MoIr2 in Cmcm / DFT (LDA) / N(E) within ~0.2 eV of EF 0.655 states/eV per atom
CoNbTe2 in Cmce, isolated sheet, number of layers: 2 / DFT-r2SCAN / N(E) within ~0.2 eV of EF 0.717 states/eV per atom
Nb2TaC3 in P4/nmm, (100) facet, d_slab = 6.3 Å / optB88-vdW / N(E) within ~0.2 eV of EF 0.466 states/eV per atom
PtSrAs, (11-20)-oriented slab, thickness ≈ 11 Å, indices referred to the ordered cell, Ba substituted for the outermost Sr / DFT-r2SCAN / N(E) within ~0.2 eV of EF 0.423 states/eV per atom
Ta4Mo in R-3m, (0001) surface, 9.4 Å film / DFT-HSE06 / N(E) within ~0.2 eV of EF 0.779 states/eV per atom
GaCuPdLa in R3m / DFT-HSE06 / N(E) within ~0.2 eV of EF 0.547 states/eV per atom / average vF 5.188 10⁵ m/s
CuAgCo in C2/m, (001) facet, d_slab = 13.5 Å / DFT-HSE06 / N(E) within ~0.2 eV of EF 0.271 states/eV per atom / spin polarisation in the vicinity of the Fermi level -15.27 %
Nb6WRh in I4/mmm, (100) surface, 6.8 Å film / HSE12 / N(E) within ~0.2 eV of EF 0.731 states/eV per atom
Ta2Ni3Ge in P63/mmc, (10-10) surface, 12.6 Å film / DFT-r2SCAN / N(E) within ~0.2 eV of EF 1.339 states/eV per atom
Ni6Y2B in Fm-3m, (111) facet, d_slab = 13.4 Å / DFT-PBEsol (remark: doubtful: the average over energy may be far from the value at the Fermi level itself, and can even change the other way) / N(E) within ~0.2 eV of EF 0.508 states/eV per atom
SnPt2Sr2 in C2/c / DFT-PBEsol / N(E) within ~0.2 eV of EF 0.517 states/eV per atom / G_Hill 32.13 GPa / Young's modulus (Voigt–Reuss–Hill average) 83.93 GPa / Poisson's ratio νH in the Hill approximation 0.306 / longitudinal wave speed cL in a polycrystal 3.512 km/s / polycrystalline shear wave velocity 1.856 km/s
GaCo4Se8 in F-43m, (001) facet, d_slab = 5.0 Å / r2SCAN+rVV10 / N(E) within ~0.2 eV of EF 0.840 states/eV per atom
LaTa2Ru3 in P4/mmm / TM / N(E) within ~0.2 eV of EF 0.680 states/eV per atom
In2Mg7 in P-31m / MS0 (remark: doubtful) / N(E) within ~0.2 eV of EF 0.318 states/eV per atom
InRh2Fe in Fm-3m, (110) facet, d_slab = 6.5 Å / HSE12s / N(E) within ~0.2 eV of EF 0.334 states/eV per atom / spin polarisation in the vicinity of the Fermi level -21.17 % / largest local magnetic moment (spin contribution) 3.891 μ_B
NbTa2TiC4 in I-4m2, (100) facet, d_slab = 11.0 Å / DFT-HSE06 / N(E) within ~0.2 eV of EF 0.320 states/eV per atom
Sn4Au5Cu in I4, (110) facet, d_slab = 11.8 Å / r2SCAN+SOC / N(E) within ~0.2 eV of EF 0.338 states/eV per atom
HfTiSi, (101) film, about 10 Å thick (on the ordered crystal's own axes), with Ta for the outermost Ti / DFT (LDA) / N(E) within ~0.2 eV of EF 0.971 states/eV per atom
Sn4AuIr, (101)-oriented slab, slab thickness ca. 11 Å, Miller indices {111} in the underlying cubic lattice, Pb substitution at the outermost Sn positions / DFT-HSE06 / N(E) within ~0.2 eV of EF 0.327 states/eV per atom
SnY5S4 in I4/m / DFT-r2SCAN / N(E) within ~0.2 eV of EF 0.394 states/eV per atom
AgP2VS6 in P2/c, sheet, 2 layers / optB88-vdW (remark: not the ground state) / N(E) within ~0.2 eV of EF 0.248 states/eV per atom / spin polarisation in the vicinity of the Fermi level 97.50 % / largest local magnetic moment (spin contribution) 1.838 μ_B
AgRu2Y4 in R-3m, (0001) facet, d_slab = 7.7 Å / DFT-PBEsol / N(E) within ~0.2 eV of EF 0.567 states/eV per atom
Sr5Ca2 in C2/c, (001) surface, 10.6 Å film / DFT-PBEsol (remark: doubtful) / N(E) within ~0.2 eV of EF 1.491 states/eV per atom
Zr2Te in C2/m, (100) surface, 15.2 Å film / DFT-r2SCAN / N(E) within ~0.2 eV of EF 0.843 states/eV per atom